{"formula": "B2Ir2La", "sg": "Fddd", "xc": "r2SCAN+rVV10", "modulus of elasticity in shear [GPa]": 61, "elastic modulus [GPa]": 166}
{"formula": "Al5CuRh6", "sg": "Cmmm", "xc": "DFT-r2SCAN", "modulus of elasticity in shear [GPa]": 112, "elastic modulus [GPa]": 286}
{"formula": "lithium lanthanum tungstate", "sg": "P-1", "xc": "DFT-r2SCAN", "modulus of elasticity in shear [GPa]": 36, "elastic modulus [GPa]": 94}
{"formula": "AuTa2", "sg": "P42/mnm", "xc": "DFT-r2SCAN", "modulus of elasticity in shear [GPa]": 95, "elastic modulus [GPa]": 248}
{"formula": "Cu2MgSnTe4", "sg": "I-42m", "xc": "r2SCAN+rVV10", "modulus of elasticity in shear [GPa]": 19, "elastic modulus [GPa]": 51}
{"formula": "La3N2Sb", "sg": "P-3m1", "xc": "DFT-r2SCAN", "modulus of elasticity in shear [GPa]": 24, "elastic modulus [GPa]": 67}
{"formula": "GdHOS", "sg": "P21/m", "xc": "DFT-r2SCAN", "modulus of elasticity in shear [GPa]": 32, "elastic modulus [GPa]": 83}
{"formula": "BaS4Y2", "sg": "Pnma", "xc": "DFT-r2SCAN", "modulus of elasticity in shear [GPa]": 35, "elastic modulus [GPa]": 88}
{"formula": "BaCu3O4", "sg": "Cmmm", "xc": "r2SCAN+rVV10", "modulus of elasticity in shear [GPa]": 41, "elastic modulus [GPa]": 107}
{"formula": "Bi2PdZr6", "sg": "P-62m", "xc": "DFT-r2SCAN", "modulus of elasticity in shear [GPa]": 59, "elastic modulus [GPa]": 150}
{"formula": "Al2Pd5Si", "sg": "Pbam", "xc": "DFT-r2SCAN", "modulus of elasticity in shear [GPa]": 51, "elastic modulus [GPa]": 139}
{"formula": "RhS32Ti15", "sg": "R3m", "xc": "DFT-r2SCAN", "modulus of elasticity in shear [GPa]": 29, "elastic modulus [GPa]": 74}